DFT results

Calculations on Si$_{0.5}$Ge$_{0.5}$(100)-(2×1) with one H per dimer atom, after substituting Br for 4.9 H per nm² (1.23 nm² surface cell) with rev-vdW-DF2//r2SCAN+rVV10 (remark: one random arrangement of the alloy; r2SCAN+rVV10 missed its lab check on level shifts) yield a vacuum level offset between the modified and unmodified surfaces (modified minus unmodified), referenced to the bulk-like region of the slab of 0.80 eV.

With RPBE, we obtain for Ir/Mo(110), single adatom at a close-packed step an adsorption energy difference between the foot of the step and the terrace (step minus terrace, negative if the step is favored) of -0.218 eV.

With DFT (PBEsol), we obtain for Sn hopping between interstitial positions in 4H-carborundum (path: the lowest for long-range travel within one plane, charge +2) (remark: not checked against measurements) an activation barrier for hopping of 3.29 eV.

Calculations on La-doped layered hexagonal Ga$_{0.75}$Sc$_{0.25}$N (12.5% of cation sites, layers held flat) (zero stress, one Ga$_{30}$Sc$_{12}$La$_6$N$_{48}$ special quasirandom structure (SQS)) with r2SCAN+rVV10 yield an ECN(N) of 3.6 and an average bond length l$_{av}$ of N of 2.036 Å.

Calculations on an O atom (bonded to 2 In and 1 Ga; 2.96 Å from the defect) at an O vacancy holding one H (charge -1; as H on metal; the missing O was bonded to 4 In; nearest metals In at 1.9 Å, In at 2.4 Å, In at 2.7 Å, In at 2.9 Å and In at 3.5 Å) in amorphous In-Ga-Zn oxide (In:Ga:Zn = 2:1:1) with DFT (r2SCAN) (remark: not checked against measurements; a learned potential made the glass; it may ionize in a larger cell; metals trap two of the electrons, and in HSE06 such forms are almost never as stable as charge +1; without the cell's charged background, about 0.2 eV higher per unit of positive charge; with the core hole its sign may differ) yield an initial-state chemical shift of the O 1s binding energy from its mean in the defect-free film of 0.05 eV and a defect-induced initial-state shift in the O 1s binding energy of the same atom of 0.06 eV.

Calculations on wurtzite AlN with 16.7% In on the cation sublattice (Al$_{40}$In$_8$N$_{48}$ SQS (one configuration), (0001) film strained biaxially by -3%, homogeneous +P to -P or reverse switching through the layered hexagonal structure) with HSE06 on r2SCAN+rVV10 geometries yield a calculated band-gap energy (at the transition state) of 3.13 eV.

With RPBE-D3//r2SCAN+rVV10, we obtain for phenol adsorbed on hydroxylated monoclinic ZrO2(-111), with 4.5 bridging OH per nm² (molecular adsorption, coverage 0.75 nm⁻²) (remark: not checked against measurements; at best metastable, as a reacted form is lower in r2SCAN+rVV10; a bond of the surface opens) an adsorbate binding energy E$_b$ (more negative = stronger binding) of -1.44 eV.

Calculations on Nb-doped SnO$_2$ (P42/mnm, 3.12% of Sn sites substituted, 8.6×10²⁰ cm⁻³) (periodic dopants in the neutral charge state, lattice vectors of the r2SCAN-relaxed undoped host, spin-orbit effects omitted) with DFT (r2SCAN) (remark: not checked against measurements; its carriers are neither clearly free nor bound) yield a net magnetic moment per dopant of 0.54 μ_B, a Nb local moment of 0.41 μ_B and a magnetic moment on the atoms neighboring Nb of -0.04 μ_B.

With B2GP-PLYP-D3(BJ)//ωB97X-D3(BJ), we obtain for the gas-phase dissociative electron attachment e⁻ + Hf(OiPr)3 → Hf(OiPr)2⁻ + OiPr (remark: not checked against measurements) a 0 K thermochemical threshold energy of 4.89 eV.

With optB88-vdW//rev-vdW-DF2, we obtain for (CH$_3$)$_3$CNH$_2$ on Si-terminated Mo$_5$Si$_3$(110) (remark: the same calculation in rev-vdW-DF2 missed its lab check) an adsorption energy ΔE$_{ads}$ (exothermic negative) of -1.11 eV and an energy of formation from CH$_4$(g), NH$_3$(g) and H$_2$(g) of 1.49 eV.

Calculations on Sn(NMe2)4 adsorbed on bare monoclinic HfO2(-111) (molecular adsorption, coverage 0.76 nm⁻²) with r2SCAN+rVV10 yield an E$_{def}$(surface) of 1.13 eV, an adsorbate contribution to the deformation energy of 1.69 eV, an adsorbate-slab interaction energy, excluding deformation energies of -6.29 eV and a dispersion component of the adsorption energy from the nonlocal correlation functional of -1.15 eV.

Calculations on the aqueous half-reaction [MoCl5(H2O)] + e⁻ ⇌ [MoCl5(H2O)]⁻ with r2SCAN-D4/SMD//B3LYP-D4 with 12 explicit outer waters (remark: the method's mean absolute error on like measurements is 0.30 V; a species often fell apart among outer waters) yield a standard electrode potential relative to the standard hydrogen electrode (SHE) of 1.23 V.

With DFT (r2SCAN), we obtain for a Ga atom (bonded to 4 O; 3.97 Å from the defect) at an O vacancy holding one H (charge -1; as H on metal; the missing O was bonded to 2 In, 1 Ga and 1 Zn; nearest metals In at 2.0 Å, In at 2.2 Å, Ga at 2.2 Å, Zn at 2.3 Å and Ga at 3.5 Å) in a-InGaZnO (In:Ga:Zn = 1:3:2) (remark: not checked against measurements; a learned potential made the glass; metals trap two of the electrons, and in HSE06 such forms are almost never as stable as charge +1; without the cell's charged background, about 0.2 eV higher per unit of positive charge; with the core hole its sign may differ) an initial-state chemical shift of the Ga 1s binding energy from its mean in the defect-free film of 0.30 eV and a defect-induced initial-state shift in the Ga 1s binding energy of the same atom of 0.20 eV.

With r2SCAN ΔSCF on HSE06 geometries, we obtain for a Si atom (bonded to 3 Si at 2.34 to 2.37 Å; 0.0 Å from the defect's centre; 0.3 Å into the Si from the interface) at a Si dangling bond (backed by three Si, a model of the Pb1 centre) (charge -1; 0.3 Å into the Si from the interface) in a stack of (001) silicon with a nitrided SiO$_2$ dielectric (remark: atoms' shifts narrowly missed their lab check; one small model of the interface; the frozen core made Si's shifts 12% too large in test molecules) a Si 2p core-level shift relative to the same atom in the defect-free structure of -1.66 eV.

With hybrid DFT (HSE06), we obtain for Hf$_5$Sn$_4$ in P6$_3$/mcm (r2SCAN-optimized geometry) a ballistic conductance per unit area across the (0001) plane of 0.427 ×10¹⁵ S/m², a ballistic conductance per unit area across the (10$\bar{1}$0) plane of 0.266 ×10¹⁵ S/m², a ballistic conductance per unit area across the (11$\bar{2}$0) plane of 0.270 ×10¹⁵ S/m² and a ballistic conductance per unit area across the (10$\bar{1}$1) plane of 0.384 ×10¹⁵ S/m².

Calculations on IrH(PF$_3$)$_4$ adsorbed on the Ir(111) surface with rev-vdW-DF2 (remark: some starts fell apart, so it may be short-lived) yield a change in zero-point energy upon adsorption of 0 eV, a q$_{Bader}$(ads) of -0.10 e, a work function shift on adsorption at 1 adsorbate per 1.61 nm² of -0.26 eV and a highest-frequency harmonic mode of the adsorbate of 1831 cm-1.

Calculations on a Cl atom (bonded to Hf; one of 4 alike) of gaseous hafnium tetrachloride (HfCl4) (isolated molecule) with HSE06 ΔSCF on r2SCAN+rVV10 geometries (remark: its lab check passed, but lacked some of these elements) yield a Cl 2p3/2 XPS binding energy on the vacuum scale with single-line experimental calibration of 206.15 eV and a Cl 2p3/2 binding energy shift relative to Cl bonded to H in gas-phase HCl of -1.24 eV.

With DFT (PBEsol), we obtain for an isolated Cu adatom on Ti(0001) under 3% biaxial tensile strain a closest Ti separation at the energetically most favourable adsorption site of 2.52 Å, an adatom height at the lowest-energy site, relative to the outermost atom of the clean surface of 1.78 Å and a Hirshfeld spin moment (absolute value) of the adsorbed atom at its global-minimum adsorption site of 0.03 μ_B.

Calculations on Pt on Si's site next to interstitial F in diamond cubic Si in Fd-3m (charge -1, C1 but nearly Cs symmetry, local vibrational mode: the only one found about its light atoms, mainly a stretch of Si-F) with PBEsol at r2SCAN's lattice (remark: further local modes may be missing) yield a harmonic mode frequency ω (64-site supercell, Brillouin zone sampled at one point) of 709 cm-1.

With B3LYP-D4/C-PCM, we obtain for the second transition state in the aqueous cleavage of the Zn-O bond of Zn(OH)(H2O)2-OGa(OH)2(H2O) (a cluster model of an oxide of In, Ga, Zn or Sn, such as IGZO or ITO) by HF2⁻ (3 further explicit waters, etchant at 1 mol/L, a path on which the metal first binds the new group; at this point: Zn-F forms) a Zn–O distance to the leaving group of 1.971 Å, a magnitude of the unstable-mode frequency of 78 cm-1, a forming Zn–F bond distance of 2.881 Å and a bond angle between the attacking and departing groups of 80 degrees.

Calculations on calcium-doped Hf$_{0.5}$Zr$_{0.5}$O$_2$ in the polar Pca2_1 phase, Ca on 3.12% of cation sites with compensating V_O on 1.56% of O sites ((111) epitaxial film, biaxial strain of -2%, alloy modelled by one Zr$_{16}$Hf$_{15}$CaO$_{63}$ SQS, spatially uniform switching where the spacer layers turn polar and the polar layers turn into spacers) with DFT (LDA) (remark: not checked against measurements) yield an energy barrier to polarisation reversal, ΔE$_b$ of 45.8 meV per formula unit, an energy difference between the reversed and initial states at fixed dopant positions of 29.4 meV per formula unit and a ½ΔP on switching, c-axis component of 54.2 μC/cm2.

With r2SCAN+rVV10, we obtain for the reaction Hf(MeCp)2Me(OMe) → Hf(MeCp)2(OMe)* + Me* (Hf(MeCp)2Me(OMe) = methoxo(methyl)bis(methylcyclopentadienyl)hafnium) at a full inhibitor layer of butanal (bound by butanal → C4H7O* + ½ H2; 3.8 per nm²) on clean Ru(0001) (1.57 nm² supercell) (remark: not checked against measurements; a product has no bond to the surface, and might desorb) a reaction energy to the adsorbed products, relative to the separated reactants of 0.01 eV.

Calculations on gaseous BMe(OMe) (name: methoxo(methyl)boron) with ωB97M-V without VV10//ωB97X-D3(BJ) (remark: not checked against measurements) yield a mean static electronic polarisability of 7.76 Å³.

With PBE0-D3(BJ)//ωB97X-D3(BJ), we obtain for dissociative electron ionisation of an isolated FeOBr$_2$ molecule giving neutral FeOBr, Br⁺ and 2 outgoing electrons (remark: not checked against measurements; the double hybrid and the other functionals disagree) a 0 K thermochemical threshold energy of 13.54 eV.